- Cd4Hg3S6Se (R3m, rhombohedral): WC (remark: doubtful: the gap is so narrow that the bands may be crossed or inverted) calculated direct gap E_g,dir 0.145 eV
- LuNiGa5 (P4/mmm), +3% biaxial strain in the (001) plane: r2SCAN ε_zz (z normal to the (001) plane) -1.810 %
- TaNi7 (P-6m2, hexagonal): mBEEF (remark: doubtful: it includes the strain energy of another functional's geometry) E_form -0.1 eV atom⁻¹
- columbite-type SnO2, biaxial ε_∥ = -4.5%, (100) plane: PBEsol (remark: doubtful: two programs disagree under PBEsol) elastic strain energy 35.20 meV/atom
- VPtS3Se (Pm): rev-vdW-DF2 E_form -0.6 eV atom⁻¹
- MgCoAu2B (P4/mmm): PBEsol+SOC electronic density of states near the Fermi level (within about 0.2 eV) 0.564 states/eV per atom, maximum site-projected spin moment 1.009 μB, maximum magnitude of the site-projected orbital moment 0.114 μB
- Sr3Bi2Te6 (R-3m): HSEsol calculated band gap 1.0 eV
- PdAgCuS4 (Imma, orthorhombic), under 1.5 GPa pressure: PBEsol (remark: doubtful: the average over energy may be far from the value at the Fermi level itself, and can even change the other way) electronic density of states near the Fermi level (within about 0.4 eV) 0.508 states/eV per atom
- La2Hg6SiGe (Amm2, orthorhombic), keeping the La2Zn6SiGe lattice: SG4 electronic density of states near the Fermi level (within about 0.2 eV) 0.229 states/eV per atom
- Au3Pd (I4/mmm, tetragonal), keeping the Au3Cu lattice: PBEsol+DMFT max. long-lived d moment (PM state) 0.010 μB, maximum instantaneous local moment of a d shell 0.618 μB, quasiparticle mass renormalization 1.012
- Ni3AlSi2 (P4/mmm, tetragonal), under 2.5 GPa pressure: r2SCAN reflectance at 589 nm 54.94 %, RI at 589 nm 2.896, Im(ñ) at 589 nm 3.244, RI at 193 nm 2.990, Im(ñ) at 193 nm 2.629
- Ge2ZrSnO6 (P4/mmm): DD-PBE0 strong-absorption edge at α = 10 × 10⁴ cm⁻¹ 3.519 eV, reflectance at 589 nm 21.46 %, RI at 589 nm 2.726, Im(ñ) at 589 nm 0.000, RI at 193 nm 1.292, Im(ñ) at 193 nm 1.926
- YFeIrSi2 (I-4m2), -1% biaxial strain in the (001) plane: r2SCAN electronic density of states near the Fermi level (within about 0.2 eV) 0.428 states/eV per atom, elastic strain energy 3.482 meV/atom, mean in-plane normal stress in the tension-positive convention -3.522 GPa
- BaCoSeSO8 (Cm, monoclinic), ++− spin pattern: vdW-DF-cx+U (remark: doubtful) E − E(parallel-spin start) 0.432 meV per Co atom
- Ti2WMoCo8 (P3m1, trigonal): SevenNet-l3i5 (machine-learned potential) atomic volume 12 Å³ per atom
- AgInTeS (I212121), +1% uniaxial strain along [100]: PBEsol calculated band gap 0.2 eV